Calculated properties

- Ga-Zn-O in the amorphous phase (Ga:Zn at. ratio 1:2), O atom (bonded to 4 Zn; 3.20 Å from the defect) at interstitial H (charge -1; as H on metal; nearest metals Zn at 1.6 Å, Zn at 1.7 Å, Ga at 2.7 Å, Zn at 3.0 Å and Ga at 3.5 Å): HSE06 on r2SCAN geometries (remark: such values missed their lab check; a learned potential made the glass; usually not the lowest form at this charge; includes a lasting rearrangement of the glass) quadrupole coupling C_Q of ¹⁷O -1.08 MHz
- H-terminated Si(111) with 5.2 H per nm² replaced by Br, one impact of a neutral 25 eV Ar atom, impinging along the normal, aimed 0.1 Å from the highest Si, with the line 0.11 Å from an H atom 1.5 Å over the top and 0.10 Å from an Si atom in the top level, surface at 0 K, depths below the host's highest atom (above it negative): r2SCAN molecular dynamics (remark: one trajectory, not a mean) kinetic energy of the slab (at 1.2 fs) 0.00 eV, kinetic energy of the slab (at 7.1 fs) 0.00 eV, kinetic energy of the slab (at 13 fs) 0.04 eV, kinetic energy of the slab (at 19 fs) 0.51 eV, kinetic energy of the slab (at 22.1 fs) 2.50 eV, kinetic energy of the slab (at 26.5 fs) 9.13 eV
- 4H-silicon carbide [P6$_3$mc, No. 186], platinum replacing silicon (Pt$_\text{Si}$), 4H phase, -2 charge state, spin-1 state, on the Si h site, near-C_3v geometry: PBEsol on HSE06 geometries (remark: the ground state is unsure; a mean over unlike nuclei or directions) net spin on all the C atoms 1.02 electrons, net spin on all the Pt atoms 0.64 electrons, net spin on all the Si atoms 0.35 electrons
- freestanding (101)-oriented tetragonal ZrO$_2$ (P42/nmc) thin film with a thickness of 6 cation layers, indexed on a 3.6 × 3.6 × 5.2 Å cell, with 2 H2O taken up on each face, doped with 1 Ge for Zr per 45 Å² cell, dopants in the second cation layer: r2SCAN on r2SCAN+rVV10 geometries (remark: not checked against measurements) solution energy (taking up rutile GeO2 and giving off monoclinic ZrO2) 0.112 eV per Ge
- amorphous multicomponent oxide with In, Ga and Zn cations in a mole ratio of 2:1:2, Zn atom (neighbours O at 1.95, 1.97, 2.03 and 2.07 Å; nearest metal Zn at 2.88 Å; 2.66 Å from the defect) at interstitial H (charge +1; as a hydroxyl; nearest metals In at 2.6 Å, Zn at 2.7 Å, In at 2.7 Å, Ga at 2.7 Å and In at 3.0 Å): r2SCAN ΔSCF (remark: not checked against measurements; a learned potential made the glass; without the cell's charged background, about 0.2 eV higher per unit of positive charge) core-level Zn 2p binding-energy shift (relative to its element's mean in the defect-free film) 0.63 eV
- PH$_3$ on the bare niobium (110) surface, coverage 0.81 per nm², reacted: split into P (on Nb) and 3 × H (on Nb), 3 P-H bonds opened: rev-vdW-DF2 (remark: the same calculation in r2SCAN+rVV10 missed its lab check; other products may be lower) reactive adsorption energy from the gas (negative if exothermic) -4.32 eV
- wet-etch step in which HF in water breaks the Si-Ge bond of the SiGe cluster model SiH$_2$(GeH$_3$)-GeH$_3$, no additional explicit waters, 1 M etchant, direct pathway without adduct formation: LC-ωPBE-D3(BJ)/SMD//B3LYP-D4 (remark: this method missed its lab check; the change with temperature is unreliable; ωB97M-V's barriers for Ge and SiGe are far above those from measured etch rates) log10 of the Eyring rate per bond in s⁻¹ (80 °C, 1 mol/L of etchant) -16.1
- isolated Sb adatom on Pt(111) at an A step (square microfacet): transition-state theory on RPBE with PBEsol's prefactor (remark: the same calculation in r2SCAN+rVV10 missed its lab check on barriers) rate per path of hopping on the terrace (25 °C) 9.6e+07 s⁻¹, rate per path of hopping on the terrace (100 °C) 7.4e+08 s⁻¹, rate per path of hopping on the terrace (250 °C) 7.5e+09 s⁻¹, rate per path of hopping on the terrace (400 °C) 2.7e+10 s⁻¹
- h-BN [P63/mmc], C on B's site next to interstitial H, at the measured lattice, charge +1, spin 1/2, about C3v symmetry, nucleus: N with 3 B at 1.47 Å, 1.79 Å from the atom with the most spin: HSE06 (remark: this charge is never the stable one) isotropic ¹⁴N hyperfine coupling a 13.0 MHz, axial ¹⁴N hyperfine coupling b (A∥ = a + 2b) 5.96 MHz, quadrupole coupling eQVzz/h of ¹⁴N 0.81 MHz, field-gradient asymmetry η 0.00, net spin on the atom (in its Voronoi cell) 0.107 electrons, net s spin on the atom (in its PAW sphere) 0.006 electrons
- near-interface As vacancy in HfO$_2$/GaAs(110), GaAs side of interface 1 (upper (110) face, against HfO$_2$), 3.1 Å deep, coordinated by 4 Ga: HISS (remark: one site in one model; a metastable level in HSE06; the defect moves or rebonds away from this site; the same calculation in HSE06 missed its lab check) transition level above valence band of GaAs (+1/0) 1.01 eV, transition level above valence band of GaAs (0/-1) 0.70 eV, transition level above valence band of GaAs (-1/-2) 1.62 eV
- TiN/Al$_{0.67}$Sc$_{0.33}$N/TiN stack in short circuit ((0001)-oriented wurtzite film, Ti-terminated (111) electrodes), 8 cation planes thick, ordered alloy with zigzag chains of the rarer cation, rock-salt TiN strained to fit the film, abrupt single-domain model, with Ru in place of the metal of the electrode's first plane at its top interface, polarized away from the top interface, planes counted from the interface that the polarization points away from: r2SCAN+rVV10 (remark: not checked against measurements; the electrode is strained by up to 5.6%; an electrode reconstructed) out-of-plane polar cation-anion offset in cation plane 1 0.47 Å, out-of-plane polar cation-anion offset in cation plane 2 0.51 Å, out-of-plane polar cation-anion offset in cation plane 3 0.51 Å, out-of-plane polar cation-anion offset in cation plane 4 0.50 Å, out-of-plane polar cation-anion offset in cation plane 5 0.50 Å, out-of-plane polar cation-anion offset in cation plane 6 0.50 Å
- additional N atom in a-Ta$_{50}$N$_{32}$O$_{18}$, average over structural realizations, tunnelling omitted: PBEsol + harmonic transition-state theory on rescaled r2SCAN geometries and vibrations (remark: not checked against measurements; a site's energy may be too low, if the glass itself settled; a most stable site has a host atom moved to another place, and a lower one may have been missed; a cell of the glass isn't fully settled; the settled glass's own saddles weren't calculated, which makes the barrier unsure; an unconverged hop may be higher; exchange with the host's own atoms wasn't searched, and may be easier; for H in metallic glasses such barriers are mostly above the measured ones; a learned potential made the glass; may be off by several orders of magnitude) log10 of the diffusivity in m²/s (25 °C) -48.4, log10 of the diffusivity in m²/s (100 °C) -40.0, log10 of the diffusivity in m²/s (400 °C) -25.1
- uncovered (0001) face of ruthenium, band of the rock of CH3 bonded to C (mixed with the twist of CH2 bonded to C and Zn; the highest in wavenumber of 4 such; one mode per cell) at the reacting site after the step ZnEt2 → ZnEt* + Et*, 1.0 nm² supercell: r2SCAN+rVV10 (remark: the product may have lower forms) share of the named motion in the band 46 %
- CH$_3$C* → CH$_3$* + C* on Al/Ru-terminated RuAl(110): RPBE//rev-vdW-DF2 activation barrier from the adsorbed reactant 1.75 eV
- In-Zn-O in the amorphous phase (In:Zn at. ratio 5:1), O atom (neighbours In at 1.99 Å (which has 5 O), In at 2.07 Å (5 O), In at 2.11 Å (5 O)), defect-free quenched configuration #2, spectral broadening 1 eV, measured ZnO peak used as the energy calibration standard: r2SCAN with half a core hole (remark: not checked against measurements; a learned potential made the glass) peak cross-section of the O K-edge absorption (1st of 4 peaks) 0.92 Mb, peak cross-section of the O K-edge absorption (2nd of 4 peaks) 0.79 Mb, peak cross-section of the O K-edge absorption (3rd of 4 peaks) 0.80 Mb, peak cross-section of the O K-edge absorption (4th of 4 peaks) 0.48 Mb
- Ge-Si bond breaking by H2O, with assistance from NH$_3$, in the water-solvated Ge(SiH$_3$)$_3$-SiH$_3$ cluster model of SiGe, 3 additional explicit H₂O, etchant at 1 mol L⁻¹, alternative pathway (direct, no adduct) rather than the lowest found: ωB97M-V/C-PCM//B3LYP-D4 (remark: this method missed its lab check; ωB97M-V's barriers for Ge and SiGe are far above those from measured etch rates) Gibbs energy barrier at 25 °C (largest rise from the reactants or any minimum reached first) 202.3 kJ/mol
- lone Na adatom on an octahedrally coordinated (1T) SnS$_2$ monolayer: r2SCAN+rVV10 (remark: may depend on the cell and k-mesh) distance to the nearest S atom (at its lowest site) 2.77 Å, height above the clean surface's outermost atom (at its lowest site) 1.82 Å, Bader charge (at its lowest site) 0.90 e, magnitude of its Hirshfeld spin moment (at its lowest site) 0.00 μB
- HfN [Fm-3m], interstitial V: optB86b-vdW on r2SCAN geometries (remark: not checked against measurements) solution energy (against bulk V) 8.38 eV
- orthorhombic MoN (molybdenum mononitride) [Pnma, No. 62], phosphorus trapped by the nitrogen vacancy: RPBE on rescaled r2SCAN geometries (remark: not checked against measurements; the small cell strains the interstitial, raising its energy) log10 of the vacancies per host atom needed to trap half of the P (100 °C) -52.6, log10 of the vacancies per host atom needed to trap half of the P (400 °C) -29.1, log10 of the vacancies per host atom needed to trap half of the P (800 °C) -18.2
- Ga-Zn-O in the amorphous phase (Ga:Zn at. ratio 1:1), O atom (bonded to 1 Ga and 2 Zn; 2.77 Å from the defect) at an O vacancy holding one H (charge +1; as H on metal; the missing O was bonded to 1 Ga and 2 Zn; nearest metals Ga at 1.7 Å, Zn at 2.0 Å, Zn at 2.2 Å, Zn at 2.9 Å and Zn at 3.8 Å): r²SCAN (remark: not checked against measurements; a learned potential made the glass; without the cell's charged background, about 0.2 eV higher per unit of positive charge; with the core hole its sign may differ) initial-state O 1s binding-energy shift (relative to its element's mean in the defect-free film) 0.01 eV, initial-state O 1s binding-energy shift (relative to the same atom without the defect) 0.41 eV
- tetragonal intermetallic Al$_3$Hf [I4/mmm, No. 139], freestanding 1.11-nm-thick (001)-oriented thin film, D0₂₂ phase, N = 5 layers, double-sided Al termination: PBEsol on rescaled r2SCAN geometries (remark: this method missed its lab check on elements' work functions) work function 4.31 eV
- 2H-aluminum nitride, osmium replacing aluminum (Os$_\text{Al}$), charge -1, spin 1, about C3v symmetry, nucleus: N with 4 Al at 1.88 to 1.90 Å, 3.61 Å from the atom with the most spin, mean of 3 alike: r2SCAN on HSE06 geometries (remark: in a test radical the isotropic part was over 25% off the all-electron value) isotropic ¹⁴N hyperfine coupling a 1.43 MHz, axial ¹⁴N hyperfine coupling b (A∥ = a + 2b) 0.27 MHz
- gaseous Zn(NHMe), name: (methylamido)zinc: binary-encounter-Bethe (BEB) theory on G0W0 levels//ωB97X-D3(BJ) (remark: not checked against measurements) electron energy at the peak of the ionization cross section 78 eV
- amorphous multicomponent oxide with In, Ga and Zn cations in a mole ratio of 1:2:1, Ga atom (bonded to 4 O; 2.40 Å from the defect) at an O vacancy holding two H (charge +2; as one H on metal and a hydroxyl; the missing O was bonded to 1 In, 1 Ga and 1 Zn; nearest metals Zn at 1.9 Å, Ga at 2.1 Å, In at 2.9 Å, Ga at 3.3 Å and Ga at 3.3 Å): HSE06 on r2SCAN geometries (remark: such values missed their lab check; a learned potential made the glass) quadrupole coupling C_Q of ⁷¹Ga 29.9 MHz
- bcc iron [Im$\bar{3}$m, No. 229], substitutional chromium atom (Cr$_\text{Fe}$): RPBE (remark: this method missed its lab check) change in formation energy at a hydrostatic volume change of -1.5% 52 meV, change in formation energy at a hydrostatic volume change of +1.5% -55 meV, change in formation energy at -2% biaxial strain in the (110) plane 91 meV, change in formation energy at +2% biaxial strain in the (110) plane -65 meV, change in formation energy at -1% strain under uniaxial stress along [100] 11 meV, change in formation energy at +1% strain under uniaxial stress along [100] -10 meV
- monoclinic zirconia [P2$_1$/c, No. 14], chromium replacing zirconium (Cr$_\text{Zr}$), charge 0, spin 1, about C1 symmetry, nucleus: Cr with 6 O at 1.79 to 2.33 Å, part of the defect and with the most spin: DD-PBE0 on HSE06 geometries (remark: not checked against measurements) quadrupole coupling eQVzz/h of ⁵³Cr 20.2 MHz
- pristine Si$_{0.5}$Ge$_{0.5}$(100) with buckled dimers in a p(2×2) arrangement, C atom (bonded to 3 H and N; one of 2 alike) of intact adsorbed HNMe2, coverage 0.82 × 10¹⁴ cm⁻²: PBEsol ΔSCF on r2SCAN+rVV10 geometries (remark: not checked against measurements; one random arrangement of the alloy) core-level C 1s binding-energy shift (relative to C bonded to 3 H and N in gaseous HNMe2) -0.22 eV
- beta-gallium oxide [C2/m, No. 12], vacancy-zirconium pair (V$_\text{Ga}$–Zr$_\text{Ga}$), 4-fold O-coordinated Ga site (mean distance 1.84 Å) and 4-fold O-coordinated Ga site (mean distance 1.84 Å), total magnetic moment 2 μB for q = 0 and 1 μB for q = -1: r²SCAN (remark: it has rearranged away from the named sites; one charge is never the lowest (negative U); the host also self-traps holes; from an extrapolated curve; such barriers missed their lab check, and real ones can be far lower) classical capture barrier from the configuration-coordinate curves (hole capture at charge -1) 0.00 eV, Marcus capture barrier (hole capture at charge -1) 0.00 eV
- sphalerite-type AlN with Be and Sn occupying 8.33% and 8.33% of the cation sublattice, respectively, fully relaxed, single Al$_{40}$Be$_4$Sn$_4$N$_{48}$ SQS: HSE06 on r2SCAN+rVV10 geometries (remark: this method missed its lab check) calculated band gap (counting any defect levels) 3.9 eV
- SiO$_2$(101) (α-cristobalite) with a surface hydroxyl density of 4.9 nm⁻² in the form of single silanols, etch step (*NH)(*O)2SiF + HF(g) + NH3(g) → (*O)2SiF2···*NH2 + NH3(g) (HF adding across the Si-N back bond, with NH3 as the proton's relay; NH in place of one of the site's O neighbours), surface unit cell of 1.63 nm²: transition-state theory on ωB97M-V//r2SCAN+rVV10 (remark: r2SCAN+rVV10 missed its lab check on barriers; a higher saddle may lie on the way; the products lie above the transition state; the saddle covers only a later part of the step) log10 of the rate constant of crossing the barrier in s⁻¹ (from the adsorbed state, 25 °C) 4.0, log10 of the rate constant of crossing the barrier in s⁻¹ (from the adsorbed state, 250 °C) 7.7, log10 of the rate constant of crossing the barrier in s⁻¹ (from the adsorbed state, 600 °C) 9.6
- single Mo adatom on the Al(111) surface whose outermost layer is one-quarter Zr: transition-state theory on RPBE with r2SCAN+rVV10's prefactor (remark: not checked against measurements; a lower route may have been missed; the adatom is metastable, as it's lower once it enters or rearranges the surface; functionals disagree on its spin; the added element's arrangement is assumed) rate per path of hopping in the easiest direction (25 °C) 4.9e+09 s⁻¹, rate per path of hopping in the easiest direction (100 °C) 1.7e+10 s⁻¹, rate per path of hopping in the easiest direction (250 °C) 7.4e+10 s⁻¹
- Ga-Zn-O in the amorphous phase (Ga:Zn at. ratio 2:1), O atom (bonded to 2 Ga and 1 Zn; 3.88 Å from the defect) at interstitial H (charge -1; as a hydroxyl; nearest metals Zn at 2.3 Å, Ga at 2.4 Å, Ga at 2.5 Å, Zn at 2.6 Å and Ga at 3.3 Å): HSE06 on r2SCAN geometries (remark: such values missed their lab check; a learned potential made the glass; it may ionize in a larger cell; metals trap two of the electrons; the sign means little, as η is near 1) quadrupole coupling C_Q of ¹⁷O -5.27 MHz